Simulation summary

When the (001) face of Li9Bi2Sb (Immm) (14.0 Å slab) is calculated with r2SCAN meta-GGA, the mean distance to the nearest neighbour is 2.769 Å, the distance between the film's outermost nuclei is 11.92 Å and the shortest distance between two atoms is 2.677 Å. We ran PBE0@PBE on the (110) face of zinc-blende GaN (F-43m) (9.7 Å slab) and found that its electron affinity is 3.71 eV. Measurements on GaN (P63mc) find an electron affinity of 4.1 eV.